a-GaZnO (Ga:Zn = 5:1), Ga atom (bonded to 4 O at 1.81 to 1.87 Å), sample 4, generated by quenching, no defect introduced by HSE06 on r2SCAN geometries (remark: such values missed their lab check; a learned potential made the glass) → ⁷¹Ga quadrupole coupling constant (C_Q) 13.7 MHz
amorphous In-Ga oxide (In:Ga = 1:5), Ga atom (bonded to 4 O; 3.65 Å from the defect) at interstitial H (charge +1; as a hydroxyl; nearest metals Ga at 2.4 Å, Ga at 2.5 Å, Ga at 2.6 Å, Ga at 3.0 Å and Ga at 3.4 Å) by HSE06 on r2SCAN geometries (remark: such values missed their lab check; a learned potential made the glass; the sign means little, as η is near 1) → ⁷¹Ga quadrupole coupling constant (C_Q) -11.1 MHz